DFT results

r2SCAN on r2SCAN+rVV10 geometries run on amorphous SiO2 with one OH group to six Si (modelled as Si36O75H6), one HCl molecule, at one cell's lowest site, centred 2.79 Å from the nearest atom of the undisturbed glass, closest contact H to O 1.69 Å (remark: not checked against measurements; the glass is a bond-switching model) finished: incorporation energy E_inc (free-gas reference, negative means bound) = -0.19 eV
HSE06 on r2SCAN geometries run on low-density non-crystalline InGaZnO4 (mass density 4.75 g/cm³), metal atom (of those within 4 Å) whose 1s level changes most at an O vacancy (charge +2) (remark: such values missed their lab check; a learned potential made the glass; some sites include a lasting rearrangement of the glass) finished: largest absolute ⁷¹Ga NQCC (C_Q) across 8 sites where that atom is Ga = 62.8 MHz, std. dev. (1σ) of abs(C_Q) for ⁷¹Ga over 8 sites where the atom is Ga = 20.8 MHz